Computed values

Formula & Space group & System & Functional & Remark & Formation energy [eV/atom] & measured \\
\hline
SiS$_2$ & Pna2$_1$, no. 33 & - & optB88-vdW & doubtful: it includes the strain energy of another functional's geometry & -0.75 & SiS2 (Ibam): formation enthalpy -250.6 kJ/mol (298 K) \\
Ta$_2$BaO$_6$ & P$\bar{3}$1m, no. 162 & - & HSE & - & -3.15 & - \\
Mg$_2$GeSiO$_6$ & P2$_1$/c, no. 14 & - & PBEsol+D3(BJ) & doubtful: it includes the strain energy of another functional's geometry & -2.52 & - \\
NiCo$_2$Hf$_3$Si$_3$ & P3m1, no. 156 & - & HSE & doubtful: it includes the strain energy of another functional's geometry & -0.34 & - \\
FeCuCa$_2$O$_3$Se & P4/nmm, no. 129 & - & r²SCAN & - & -2.04 & - \\
PtCoGe & P3m1 & - & GGA-PBEsol & - & -0.21 & - \\
PbSn$_3$MgSe$_5$ & Cm, no. 8 & - & r²SCAN & - & -0.64 & - \\
GaIn$_4$AsSb$_4$ & Imm2, no. 44 & - & HSE & doubtful: it includes the strain energy of another functional's geometry & -0.24 & - \\
SnAl$_5$Ca$_2$Sr$_3$ & P$\bar{6}$m2, no. 187 & - & HSE & doubtful: it includes the strain energy of another functional's geometry & -0.37 & - \\
SrN & C2/m, no. 12 & - & r²SCAN+D3(BJ) & - & -0.71 & - \\
Ta$_3$Zr$_3$Si$_2$Ge & P$\bar{6}$2m, no. 189 & - & r²SCAN & - & -0.63 & - \\
AgC$_4$N$_3$ & Ima2, no. 46 & - & rev-vdW-DF2 & - & 0.47 & - \\
PtRh$_2$Ru & I4/mmm, no. 139 & - & HSE & doubtful: it includes the strain energy of another functional's geometry & 0.01 & - \\
Ag$_3$Mg & P6$_3$/mmc, no. 194 & - & r²SCAN & - & -0.12 & - \\
Zn$_4$AgNi & C2/m, no. 12 & - & PET-OMat-S (machine-learned potential) & - & -0.10 & - \\
AgW$_6$ & C2/m, no. 12 & - & r²SCAN-L & doubtful: it includes the strain energy of another functional's geometry & 0.36 & - \\
WNb$_2$S$_6$ & C2/m, no. 12 & 2D form, 1 monolayer & DFT-LDA & doubtful: it includes the strain energy of another functional's geometry & -1.05 & - \\
Al$_3$PtHf$_3$Ge$_2$ & P$\bar{6}$2m, no. 189 & - & SevenNet-0 (machine-learned potential) & - & -0.74 & - \\
W2MoSiC4 & P3m1 & - & r²SCAN & - & 0.33 & - \\
AuNi$_4$Sc & F$\bar{4}$3m, no. 216 & - & GGA-PBEsol & - & -0.42 & - \\
NbTa$_2$ & I4/mmm, no. 139 & - & vdW-DF-cx & doubtful: it includes the strain energy of another functional's geometry & 0.00 & - \\
In$_3$Rh$_2$ScHf$_2$ & Ama2, no. 40 & - & OFR2 & doubtful: it includes the strain energy of another functional's geometry & -0.64 & - \\
Zn$_3$AlAu$_2$Sc$_3$ & Cm, no. 8 & - & GGA-PBEsol & - & -0.59 & - \\
BaAsP2 & P-1 & - & mBEEF & - & -0.77 & - \\